Relaxed structures from a DFT study of the solute Ge on the (111) surface of Cu (Fm-3m); unreconstructed, with the B step (close-packed, with a triangular microfacet), on the vicinal (332) surface with terraces 11.7 Å wide, one Ge per 7.6 Å of step

They can include metastable forms, forms that only their symmetry keeps from distorting, and reference structures, such as a clean host or a free molecule. Many lattices were held, and may come from another functional.

A slab (80 Cu and 1 Ge atoms), relaxed in PBEsol with the first 39 atoms held:
81
Lattice="7.5721 0 0 0 11.8387 0 0 0 23.9" pbc="T T F"
Cu 1.262 7.534 5.503
Cu 3.786 7.534 5.503
Cu 6.31 7.534 5.503
Cu 0 9.686 5.884
Cu 2.524 9.686 5.884
Cu 5.048 9.686 5.884
Cu 1.262 0 6.264
Cu 3.786 0 6.264
Cu 6.31 0 6.264
Cu 0 2.152 6.645
Cu 2.524 2.152 6.645
Cu 5.048 2.152 6.645
Cu 1.262 4.305 7.025
Cu 3.786 4.305 7.025
Cu 6.31 4.305 7.025
Cu 0 6.457 7.406
Cu 2.524 6.457 7.406
Cu 5.048 6.457 7.406
Cu 1.262 8.61 7.786
Cu 3.786 8.61 7.786
Cu 6.31 8.61 7.786
Cu 0 10.762 8.167
Cu 2.524 10.762 8.167
Cu 5.048 10.762 8.167
Cu 1.262 1.076 8.547
Cu 3.786 1.076 8.547
Cu 6.31 1.076 8.547
Cu 0 3.229 8.928
Cu 2.524 3.229 8.928
Cu 5.048 3.229 8.928
Cu 1.262 5.381 9.308
Cu 3.786 5.381 9.308
Cu 6.31 5.381 9.308
Cu 0 7.534 9.689
Cu 2.524 7.534 9.689
Cu 5.048 7.534 9.689
Cu 1.262 9.686 10.069
Cu 3.786 9.686 10.069
Cu 6.31 9.686 10.069
Cu 0 0.008 10.426
Cu 2.524 0 10.439
Cu 5.048 0 10.439
Cu 1.264 2.156 10.808
Cu 3.786 2.154 10.812
Cu 6.308 2.156 10.808
Cu 0 4.312 11.186
Cu 2.524 4.315 11.187
Cu 5.048 4.315 11.187
Cu 1.26 6.457 11.593
Cu 3.786 6.45 11.586
Cu 6.312 6.457 11.593
Cu 0 8.606 11.958
Cu 2.525 8.598 11.96
Cu 5.047 8.598 11.96
Cu 1.253 10.755 12.317
Cu 3.786 10.753 12.334
Cu 6.319 10.755 12.317
Cu 0 1.08 12.689
Cu 2.521 1.071 12.696
Cu 5.051 1.071 12.696
Cu 1.265 3.247 13.051
Cu 3.786 3.247 13.051
Cu 6.307 3.247 13.051
Cu 0 5.439 13.505
Cu 2.523 5.444 13.507
Cu 5.049 5.444 13.507
Cu 1.263 7.561 13.886
Cu 3.786 7.562 13.866
Cu 6.309 7.561 13.886
Cu 2.531 9.699 14.233
Cu 5.041 9.699 14.233
Ge 0 9.673 14.396
Cu 1.262 0 14.594
Cu 3.786 0.003 14.577
Cu 6.31 0 14.594
Cu 0 2.134 14.937
Cu 2.522 2.126 14.938
Cu 5.051 2.126 14.938
Cu 1.264 4.242 15.247
Cu 3.786 4.239 15.245
Cu 6.308 4.242 15.247

A slab (80 Cu and 1 Ge atoms), relaxed in PBEsol with the first 39 atoms held:
81
Lattice="7.5721 0 0 0 11.8387 0 0 0 23.9" pbc="T T F"
Cu 1.262 7.534 5.503
Cu 3.786 7.534 5.503
Cu 6.31 7.534 5.503
Cu 0 9.686 5.884
Cu 2.524 9.686 5.884
Cu 5.048 9.686 5.884
Cu 1.262 0 6.264
Cu 3.786 0 6.264
Cu 6.31 0 6.264
Cu 0 2.152 6.645
Cu 2.524 2.152 6.645
Cu 5.048 2.152 6.645
Cu 1.262 4.305 7.025
Cu 3.786 4.305 7.025
Cu 6.31 4.305 7.025
Cu 0 6.457 7.406
Cu 2.524 6.457 7.406
Cu 5.048 6.457 7.406
Cu 1.262 8.61 7.786
Cu 3.786 8.61 7.786
Cu 6.31 8.61 7.786
Cu 0 10.762 8.167
Cu 2.524 10.762 8.167
Cu 5.048 10.762 8.167
Cu 1.262 1.076 8.547
Cu 3.786 1.076 8.547
Cu 6.31 1.076 8.547
Cu 0 3.229 8.928
Cu 2.524 3.229 8.928
Cu 5.048 3.229 8.928
Cu 1.262 5.381 9.308
Cu 3.786 5.381 9.308
Cu 6.31 5.381 9.308
Cu 0 7.534 9.689
Cu 2.524 7.534 9.689
Cu 5.048 7.534 9.689
Cu 1.262 9.686 10.069
Cu 3.786 9.686 10.069
Cu 6.31 9.686 10.069
Cu 0 11.833 10.435
Cu 2.524 11.836 10.437
Cu 5.048 11.836 10.437
Cu 1.26 2.151 10.807
Cu 3.786 2.152 10.815
Cu 6.312 2.151 10.807
Cu 0 4.322 11.215
Cu 2.529 4.314 11.19
Cu 5.043 4.314 11.19
Cu 1.267 6.462 11.579
Cu 3.786 6.459 11.59
Cu 6.305 6.462 11.579
Cu 0 8.618 11.95
Cu 2.525 8.606 11.957
Cu 5.047 8.606 11.957
Cu 1.267 10.756 12.329
Cu 3.786 10.755 12.325
Cu 6.305 10.756 12.329
Cu 0 1.061 12.695
Cu 2.528 1.068 12.698
Cu 5.044 1.068 12.698
Cu 1.267 3.215 13.049
Cu 6.305 3.215 13.049
Cu 3.786 3.243 13.063
Cu 2.534 5.448 13.522
Cu 5.038 5.448 13.522
Ge 0 5.529 13.632
Cu 1.277 7.622 13.875
Cu 3.786 7.587 13.863
Cu 6.295 7.622 13.875
Cu 0 9.728 14.225
Cu 2.529 9.718 14.229
Cu 5.043 9.718 14.229
Cu 1.267 11.833 14.589
Cu 3.786 11.832 14.589
Cu 6.305 11.833 14.589
Cu 0 2.093 14.955
Cu 2.529 2.106 14.954
Cu 5.043 2.106 14.954
Cu 1.273 4.184 15.264
Cu 3.786 4.212 15.262
Cu 6.299 4.184 15.264

A slab (80 Cu and 1 Ge atoms), relaxed in PBEsol with the first 39 atoms held:
81
Lattice="7.5721 0 0 0 11.8387 0 0 0 23.9" pbc="T T F"
Cu 1.262 7.534 5.503
Cu 3.786 7.534 5.503
Cu 6.31 7.534 5.503
Cu 0 9.686 5.884
Cu 2.524 9.686 5.884
Cu 5.048 9.686 5.884
Cu 1.262 0 6.264
Cu 3.786 0 6.264
Cu 6.31 0 6.264
Cu 0 2.152 6.645
Cu 2.524 2.152 6.645
Cu 5.048 2.152 6.645
Cu 1.262 4.305 7.025
Cu 3.786 4.305 7.025
Cu 6.31 4.305 7.025
Cu 0 6.457 7.406
Cu 2.524 6.457 7.406
Cu 5.048 6.457 7.406
Cu 1.262 8.61 7.786
Cu 3.786 8.61 7.786
Cu 6.31 8.61 7.786
Cu 0 10.762 8.167
Cu 2.524 10.762 8.167
Cu 5.048 10.762 8.167
Cu 1.262 1.076 8.547
Cu 3.786 1.076 8.547
Cu 6.31 1.076 8.547
Cu 0 3.229 8.928
Cu 2.524 3.229 8.928
Cu 5.048 3.229 8.928
Cu 1.262 5.381 9.308
Cu 3.786 5.381 9.308
Cu 6.31 5.381 9.308
Cu 0 7.534 9.689
Cu 2.524 7.534 9.689
Cu 5.048 7.534 9.689
Cu 1.262 9.686 10.069
Cu 3.786 9.686 10.069
Cu 6.31 9.686 10.069
Cu 0 0 10.438
Cu 2.524 0 10.438
Cu 5.048 11.837 10.44
Cu 1.262 2.15 10.798
Cu 3.785 2.159 10.814
Cu 6.311 2.159 10.814
Cu 2.527 4.32 11.185
Cu 5.048 4.32 11.189
Cu 7.569 4.32 11.185
Cu 1.262 6.454 11.581
Cu 3.786 6.45 11.594
Cu 6.31 6.45 11.594
Cu 2.526 8.596 11.959
Cu 5.048 8.595 11.959
Cu 7.57 8.596 11.959
Cu 1.262 10.752 12.327
Cu 3.788 10.753 12.328
Cu 6.308 10.753 12.328
Cu 0 1.077 12.7
Cu 2.525 1.077 12.7
Cu 5.048 1.078 12.702
Cu 1.262 3.244 13.024
Cu 3.787 3.254 13.057
Cu 6.309 3.254 13.057
Cu 0.01 5.443 13.52
Cu 2.514 5.443 13.52
Cu 5.048 5.44 13.526
Cu 1.262 7.585 13.861
Cu 3.786 7.566 13.869
Cu 6.31 7.566 13.869
Cu 2.528 9.706 14.223
Cu 5.048 9.698 14.224
Cu 7.568 9.706 14.223
Cu 1.262 11.828 14.582
Cu 3.79 11.833 14.584
Cu 6.306 11.833 14.584
Cu 2.526 2.115 14.944
Cu 5.048 2.133 14.944
Cu 7.57 2.115 14.944
Cu 3.776 4.242 15.276
Cu 6.32 4.242 15.276
Ge 1.262 4.226 15.364

A slab (81 Cu and 1 Ge atoms), relaxed in PBEsol with the first 39 atoms held:
82
Lattice="7.5721 0 0 0 11.8387 0 0 0 23.9" pbc="T T F"
Cu 1.262 7.534 5.503
Cu 3.786 7.534 5.503
Cu 6.31 7.534 5.503
Cu 0 9.686 5.884
Cu 2.524 9.686 5.884
Cu 5.048 9.686 5.884
Cu 1.262 0 6.264
Cu 3.786 0 6.264
Cu 6.31 0 6.264
Cu 0 2.152 6.645
Cu 2.524 2.152 6.645
Cu 5.048 2.152 6.645
Cu 1.262 4.305 7.025
Cu 3.786 4.305 7.025
Cu 6.31 4.305 7.025
Cu 0 6.457 7.406
Cu 2.524 6.457 7.406
Cu 5.048 6.457 7.406
Cu 1.262 8.61 7.786
Cu 3.786 8.61 7.786
Cu 6.31 8.61 7.786
Cu 0 10.762 8.167
Cu 2.524 10.762 8.167
Cu 5.048 10.762 8.167
Cu 1.262 1.076 8.547
Cu 3.786 1.076 8.547
Cu 6.31 1.076 8.547
Cu 0 3.229 8.928
Cu 2.524 3.229 8.928
Cu 5.048 3.229 8.928
Cu 1.262 5.381 9.308
Cu 3.786 5.381 9.308
Cu 6.31 5.381 9.308
Cu 0 7.534 9.689
Cu 2.524 7.534 9.689
Cu 5.048 7.534 9.689
Cu 1.262 9.686 10.069
Cu 3.786 9.686 10.069
Cu 6.31 9.686 10.069
Cu 0.001 11.837 10.442
Cu 2.524 11.836 10.44
Cu 5.047 11.837 10.442
Cu 1.26 2.153 10.811
Cu 3.788 2.153 10.811
Cu 6.31 2.157 10.814
Cu 0.001 4.317 11.195
Cu 2.524 4.298 11.163
Cu 5.047 4.317 11.195
Cu 1.254 6.467 11.57
Cu 3.794 6.467 11.57
Cu 6.31 6.458 11.594
Cu 0.003 8.597 11.974
Cu 2.524 8.594 11.963
Cu 5.045 8.597 11.974
Cu 1.263 10.748 12.334
Cu 3.785 10.748 12.334
Cu 6.31 10.755 12.329
Cu 2.524 1.069 12.7
Cu 5.051 1.073 12.699
Cu 7.569 1.073 12.699
Cu 1.258 3.235 13.065
Cu 3.79 3.235 13.065
Cu 6.31 3.254 13.068
Cu 2.524 5.388 13.373
Cu 5.05 5.447 13.514
Cu 7.57 5.447 13.514
Cu 1.254 7.575 13.926
Cu 3.794 7.575 13.926
Cu 6.31 7.582 13.883
Cu 2.524 9.717 14.239
Cu 5.05 9.718 14.229
Cu 7.57 9.718 14.229
Cu 1.26 0.01 14.591
Cu 3.788 0.01 14.591
Cu 6.31 0.006 14.594
Cu 0.003 2.14 14.948
Cu 2.524 2.137 14.949
Cu 5.045 2.14 14.948
Cu 6.31 4.245 15.267
Cu 1.26 4.268 15.296
Cu 3.788 4.268 15.296
Ge 2.524 6.343 15.626

A slab (81 Cu and 1 Ge atoms), relaxed in PBEsol with the first 39 atoms held:
82
Lattice="7.5721 0 0 0 11.8387 0 0 0 23.9" pbc="T T F"
Cu 1.262 7.534 5.503
Cu 3.786 7.534 5.503
Cu 6.31 7.534 5.503
Cu 0 9.686 5.884
Cu 2.524 9.686 5.884
Cu 5.048 9.686 5.884
Cu 1.262 0 6.264
Cu 3.786 0 6.264
Cu 6.31 0 6.264
Cu 0 2.152 6.645
Cu 2.524 2.152 6.645
Cu 5.048 2.152 6.645
Cu 1.262 4.305 7.025
Cu 3.786 4.305 7.025
Cu 6.31 4.305 7.025
Cu 0 6.457 7.406
Cu 2.524 6.457 7.406
Cu 5.048 6.457 7.406
Cu 1.262 8.61 7.786
Cu 3.786 8.61 7.786
Cu 6.31 8.61 7.786
Cu 0 10.762 8.167
Cu 2.524 10.762 8.167
Cu 5.048 10.762 8.167
Cu 1.262 1.076 8.547
Cu 3.786 1.076 8.547
Cu 6.31 1.076 8.547
Cu 0 3.229 8.928
Cu 2.524 3.229 8.928
Cu 5.048 3.229 8.928
Cu 1.262 5.381 9.308
Cu 3.786 5.381 9.308
Cu 6.31 5.381 9.308
Cu 0 7.534 9.689
Cu 2.524 7.534 9.689
Cu 5.048 7.534 9.689
Cu 1.262 9.686 10.069
Cu 3.786 9.686 10.069
Cu 6.31 9.686 10.069
Cu 2.527 0.002 10.435
Cu 5.048 0.006 10.433
Cu 7.569 0.002 10.435
Cu 1.262 2.156 10.808
Cu 3.79 2.156 10.811
Cu 6.306 2.156 10.811
Cu 0 4.315 11.187
Cu 2.524 4.315 11.187
Cu 5.048 4.312 11.188
Cu 1.262 6.459 11.597
Cu 3.786 6.453 11.584
Cu 6.31 6.453 11.584
Cu -0.001 8.593 11.959
Cu 2.525 8.593 11.959
Cu 5.048 8.6 11.966
Cu 1.262 10.756 12.314
Cu 3.792 10.76 12.32
Cu 6.304 10.76 12.32
Cu 2.526 1.077 12.693
Cu 5.048 1.066 12.718
Cu 7.57 1.077 12.693
Cu 1.262 3.243 13.055
Cu 3.787 3.246 13.054
Cu 6.31 3.246 13.054
Cu 0.003 5.445 13.505
Cu 2.521 5.445 13.505
Cu 5.048 5.435 13.498
Cu 3.793 7.548 13.877
Cu 6.303 7.548 13.877
Cu 1.262 7.574 13.933
Cu 2.578 9.683 14.21
Cu 5.048 9.695 14.225
Cu 7.518 9.683 14.21
Cu 1.262 0.041 14.603
Cu 3.782 11.831 14.621
Cu 6.315 11.831 14.621
Cu 2.528 2.146 14.945
Cu 5.048 2.13 14.949
Cu 7.568 2.146 14.945
Cu 3.79 4.251 15.248
Cu 6.306 4.251 15.248
Cu 1.262 4.255 15.251
Ge 1.262 10.041 16.133

A slab (81 Cu and 1 Ge atoms), relaxed in PBEsol with the first 39 atoms held:
82
Lattice="7.5721 0 0 0 11.8387 0 0 0 23.9" pbc="T T F"
Cu 1.262 7.534 5.503
Cu 3.786 7.534 5.503
Cu 6.31 7.534 5.503
Cu 0 9.686 5.884
Cu 2.524 9.686 5.884
Cu 5.048 9.686 5.884
Cu 1.262 0 6.264
Cu 3.786 0 6.264
Cu 6.31 0 6.264
Cu 0 2.152 6.645
Cu 2.524 2.152 6.645
Cu 5.048 2.152 6.645
Cu 1.262 4.305 7.025
Cu 3.786 4.305 7.025
Cu 6.31 4.305 7.025
Cu 0 6.457 7.406
Cu 2.524 6.457 7.406
Cu 5.048 6.457 7.406
Cu 1.262 8.61 7.786
Cu 3.786 8.61 7.786
Cu 6.31 8.61 7.786
Cu 0 10.762 8.167
Cu 2.524 10.762 8.167
Cu 5.048 10.762 8.167
Cu 1.262 1.076 8.547
Cu 3.786 1.076 8.547
Cu 6.31 1.076 8.547
Cu 0 3.229 8.928
Cu 2.524 3.229 8.928
Cu 5.048 3.229 8.928
Cu 1.262 5.381 9.308
Cu 3.786 5.381 9.308
Cu 6.31 5.381 9.308
Cu 0 7.534 9.689
Cu 2.524 7.534 9.689
Cu 5.048 7.534 9.689
Cu 1.262 9.686 10.069
Cu 3.786 9.686 10.069
Cu 6.31 9.686 10.069
Cu 0 0.001 10.428
Cu 2.524 11.837 10.439
Cu 5.048 11.837 10.439
Cu 1.263 2.156 10.81
Cu 3.786 2.165 10.796
Cu 6.309 2.156 10.81
Cu 0 4.315 11.189
Cu 2.524 4.316 11.19
Cu 5.048 4.316 11.19
Cu 1.263 6.45 11.586
Cu 3.786 6.457 11.582
Cu 6.309 6.45 11.586
Cu 0 8.589 11.949
Cu 2.522 8.601 11.972
Cu 5.05 8.601 11.972
Cu 3.786 10.749 12.345
Cu 1.259 10.757 12.323
Cu 6.313 10.757 12.323
Cu 0 1.07 12.692
Cu 2.533 1.084 12.682
Cu 5.039 1.084 12.682
Cu 1.259 3.236 13.06
Cu 6.313 3.236 13.06
Cu 3.786 3.252 13.055
Cu 0 5.43 13.505
Cu 2.525 5.44 13.505
Cu 5.047 5.44 13.505
Cu 1.264 7.545 13.875
Cu 6.308 7.545 13.875
Cu 3.786 7.568 13.875
Cu 0 9.649 14.206
Cu 2.516 9.697 14.259
Cu 5.056 9.697 14.259
Cu 1.313 0.025 14.584
Cu 3.786 0.007 14.59
Cu 6.259 0.025 14.584
Cu 2.534 2.144 14.946
Cu 5.038 2.144 14.946
Cu 0 2.108 14.988
Cu 1.261 4.241 15.25
Cu 6.311 4.241 15.25
Cu 3.786 4.258 15.254
Ge 0 10.826 16.257
